B3LYP-D4/C-PCM with no outer waters predicts that the aqueous [Zn(C2H3N3)(H2O)5]²⁺ ion (octahedral, singlet, ligand bound by 1 ring N, protonated at ring N; ligand, in any protonation state: 1,2,3-triazole) has a Zn–N(ring) bond length of 2.101 Å, a d_min(Zn–OH2) of 2.136 Å and a greatest zinc–oxygen bond length to an aqua ligand of 2.157 Å.
B3LYP-D4/C-PCM with no outer waters predicts that aqueous [Zn(C3H4N2)(H2O)5]²⁺ (octahedral, singlet, ligand bound by 1 ring N, protonated at ring N; ligand, in any protonation state: imidazole) has a Zn–N(ring) bond length of 2.046 Å, a d_min(Zn–OH2) of 2.155 Å and a greatest zinc–oxygen bond length to an aqua ligand of 2.168 Å.